DFT results

Cu (copper) (Fm3̄m, no. 225), N_i–P_Cu defect pair, 108-site supercell, 4.02 Å apart, sharing 1 host neighbour, N beside 6 Cu by RPBE on rescaled r2SCAN geometries (remark: not checked against measurements; may not be converged with the k-mesh) → E_bind (> 0 attractive, < 0 repulsive) -0.019 eV